Crystal, Symmetry, Case, Functional, Result
zinc-blende GaBi, F-43m, -1% biaxial strain in the (110) plane, DFT-PBE, mean atomic volume 33.2 Å^3/atom
Mo₂WSi₆, #21, -1.6% uniaxial strain along [010], DFT-PBEsol, E(ε) − E(0) 4.591 meV per atom; applied uniaxial stress (σ > 0 for tension) -6.922 GPa
hexagonal Li3P, P63/mmc, +2% biaxial strain in the (0001) plane, HSE03, calculated band gap E_g 1.25 eV
Ge₂BiSbSe₅, #160, -, optB88-vdW, mean atomic volume 27.7 Å^3/atom